First-principles data

According to r2SCAN+rVV10+SOC, Cu2SnTe3 (Imm2) (P = 2 GPa) has a density of states within about 0.2 eV of the Fermi level of 0.079 states/eV per atom.

At the TASK level, NaInMoF6 (P312) shows a density of states within about 0.2 eV of the Fermi level of 0.682 states/eV per atom, a spin polarisation near the Fermi level of 100 % and a largest spin moment on one atom of 1.888 μB.

According to LDA, trigonal BaSi2 has a density of states within about 0.2 eV of the Fermi level of 0.360 states/eV per atom and a mean Fermi velocity of 6.002 10⁵ m/s.

At the v2-sregTM level, Sc6RuSe2 (P-62m) (P = 6 GPa) shows a density of states within about 0.2 eV of the Fermi level of 0.933 states/eV per atom.

At the HSEsol level, Ru2MoNiAl4 (P4mm) shows a density of states within about 0.2 eV of the Fermi level of 0.370 states/eV per atom.

At the PBEsol level, LuMn2Si2 (I4/mmm) shows a density of states within about 0.2 eV of the Fermi level of 0.511 states/eV per atom, a spin polarisation near the Fermi level of 0.29 % and a largest spin moment on one atom of 1.755 μB.

According to HSE06, CaLa2Zn6 (P6/mmm) has a density of states within about 0.2 eV of the Fermi level of 0.499 states/eV per atom.

At the PBEsol level, Fe7Sn (I4/mmm) shows a density of states within about 0.2 eV of the Fermi level of 0.846 states/eV per atom, a spin polarisation near the Fermi level of -10.93 %, a largest spin moment on one atom of 2.442 μB, a magnetocrystalline anisotropy (positive for an easy axis) of 0.050 meV/atom, a magnetocrystalline anisotropy per volume (positive for an easy axis) of 0.669 MJ/m³ and an orbital moment of the most magnetic element of 0.057 μB.